First-principles data

| compound | symmetry | case | method | remark | result | experimental value |
|---|---|---|---|---|---|---|
| Ga2TeS | No. 123 | - | DFT (LDA) | - | density of states within about 0.2 eV of the Fermi level 0.338 states/eV per atom | - |
| scandium zinc aluminum oxide ScZn3AlO6 | No. 160 | P = 4.5 GPa | DFT-HSE06 | - | calculated smallest direct gap 3.959 eV | - |
| zirconium cobalt germanide ZrCoGe2 | No. 129 | - | SevenNet-0 (machine-learned potential) | - | lowest optical phonon at the zone centre (negative if imaginary) 75.07 cm⁻¹ | - |
| HfZr2S4Se2 | No. 164 | - | DFT-PBEsol | - | calculated smallest direct gap 1.185 eV | - |
| magnesium lead zinc telluride MgPb2ZnTe4 | No. 25 | - | AM05 | - | formation energy -0.29 eV/atom | - |
| C5H4N2O3Se2 | No. 2 | - | rVV10 | - | lowest optical phonon at the zone centre (negative if imaginary) 52.73 cm⁻¹ | - |
| titanium palladium silicide TiPdSi | No. 129 | - | DFT-HSE06 | doubtful: it includes the strain energy of another functional's geometry | formation energy -0.53 eV/atom | - |
| calcium lanthanum nickel silicide CaLa3Ni2Si2 | No. 1 | - | DFT-HSE06 | - | calculated band gap 0.00 eV | - |
| GeS2 | No. 122 | -3% uniaxial strain parallel to [001] | DFT-HSE06 | - | calculated band gap 3.80 eV | unstrained GeS2 (phase not stated): band gap = 3.4 eV |
| Mg3CuZn2CdSi2 | No. 38 | - | DFT-r2SCAN | - | calculated band gap 0.00 eV | - |
| Ag-Cu-Sn compound Ag8CuSn3 | No. 156 | - | DFT-PBEsol | - | volume 18.6 Å³/atom | - |
| cadmium tantalum nitride Cd2TaN3 | No. 12 | +2.4% uniaxial strain parallel to [100] | DFT-PBEsol | doubtful | mean electron effective mass 0.28 m_e | - |
| Ni7Ge3Si | P-6m2 | - | DFT-HSE06 | - | calculated band gap 0.00 eV | - |
| nickel platinum silicide NiPtSi2 | No. 26 | - | DFT-PBEsol | - | density of states within about 0.2 eV of the Fermi level 0.231 states/eV per atom; shear modulus (Hill average) 91.10 GPa; Young's modulus (Hill average) 235.8 GPa; Poisson's ratio (Hill average) 0.294; longitudinal speed of sound in a polycrystal 5.690 km/s; transverse speed of sound in a polycrystal 3.071 km/s | - |
| Hf-Ni-Pd compound Hf8NiPd | No. 123 | +2% uniaxial strain parallel to [110] | MACE-MPA-0 (machine-learned potential) | - | energy relative to the unstrained cell 2.083 meV/atom; uniaxial stress, positive in tension 1.711 GPa | - |
| Co3Ag7 | C2/m | - | MACE-MPA-0 (machine-learned potential) | without LO-TO splitting | highest zone-center phonon frequency 180 cm-1 | - |